| Crystal | Symmetry | Case | Method | Remark | Mean transverse strain ε_trans [%] |
|---|---|---|---|---|---|
| ZrPt2Se6 | P-3m1, no. 164 | -1% axial strain in the [1-100] direction | PBE+D3(BJ) | - | 0.322 |
| CdZnS2 | P3m1, no. 156 | -0.75% axial strain in the [1-100] direction | GGA-PBE | - | 0.233 |
| Mg2ZnO3 | P-3m1, no. 164 | -2% axial strain in the [0001] direction | GGA-PBEsol | - | 0.447 |
| SbTaS2Se2 | P-6m2, no. 187 | -1% axial strain in the [11-20] direction | PBE+D3(BJ) | - | 0.245 |
| Ta2NbCo9 | P4/mmm, no. 123 | -1.5% axial strain in the [110] direction | GGA-PBE | - | 0.378 |
| LiMn4O8 | R-3m, no. 166 | -1% axial strain in the [0001] direction | GGA-PBEsol | - | 0.032 |
| TiVO4 | I-4m2 | +1.2% uniaxial strain along [001] | GGA-PBE | - | -0.344 |
| Hf2TiSe6 | R-3 | +2.4% uniaxial strain along [11-20] | PBE+D3(BJ) | - | -0.462 |
| Al2AsSb | P3m1 | +4.5% uniaxial strain along [1-100] | GGA-PBE | - | -0.995 |
| WMoN2 | P-3m1 | +0.5% uniaxial strain along [0001] | GGA-PBE | - | -0.129 |
| InAl2P3 | P3m1, no. 156 | -1% axial strain in the [1-100] direction | GGA-PBE | - | 0.257 |
| TiAlO3 | R3c, no. 161 | +3% axial strain in the [1-100] direction | GGA-PBEsol | - | -1.003 |
| tetragonal PbTiO3 | P4mm, no. 99 | -0.5% axial strain in the [001] direction | GGA-PBEsol | - | 0.120 |
| Cs2YAsSe | P-6m2 | +0.8% uniaxial strain along [11-20] | GGA-PBEsol | - | -0.413 |
| SnGe2Se2Te | P3m1, no. 156 | -0.75% axial strain in the [11-20] direction | GGA-PBE | - | 0.263 |
| W2Se3Te | P3m1, no. 156 | +1.2% axial strain in the [1-100] direction | rev-vdW-DF2 | - | -0.221 |
| w-BN | P63mc | +2% uniaxial strain along [11-20] | GGA-PBEsol | - | -0.194 |
| WVS2Se2 | P-6m2, no. 187 | -2% axial strain in the [1-100] direction | PBE+D3(BJ) | - | 0.390 |
| stannite Cu2HgSnSe4 | I-42m | +1.5% uniaxial strain along [001] | r2SCAN meta-GGA | - | -0.596 |
| Hf2ZrS6 | P-3m1, no. 164 | +1.5% axial strain in the [1-100] direction | PBE+D3(BJ) | - | -0.253 |
| HgZnSSe | R3m, no. 160 | -1% axial strain in the [0001] direction | GGA-PBEsol | - | 0.306 |
| In5GaP6 | P-4m2, no. 115 | +1% axial strain in the [001] direction | GGA-PBEsol | - | -0.341 |
| RuNiCuAl | P4mm, no. 99 | +2% axial strain in the [001] direction | GGA-PBEsol | doubtful | -0.788 |
| TiHfCN | R3m, no. 160 | +1.5% axial strain in the [0001] direction | GGA-PBEsol | - | -0.328 |
| Ga3Al3N5P | P3m1, no. 156 | +1% axial strain in the [1-100] direction | GGA-PBE | - | -0.233 |
| MgCd5S6 | P31m, no. 157 | +2% axial strain in the [0001] direction | r2SCAN meta-GGA | - | -0.640 |
| ferroelectric LiTaO3 | - | +1% axial strain in the [11-20] direction | GGA-PBEsol | - | -0.193 |
| Mg6ZnS7 | R-3m, no. 166 | +2% axial strain in the [0001] direction | GGA-PBEsol | - | -0.427 |
| GaAlNAs | P3m1, no. 156 | +1.5% axial strain in the [0001] direction | GGA-PBE | - | -0.357 |
| CdZnSi2O6 | R3, no. 146 | +1% axial strain in the [1-100] direction | GGA-PBEsol | - | -0.292 |
| KLiBi2O6 | R32, no. 155 | -3% axial strain in the [1-100] direction | GGA-PBEsol | - | 0.858 |
| Cd2Zn2S3Se | P3m1 | +1.2% uniaxial strain along [1-100] | GGA-PBEsol | - | -0.383 |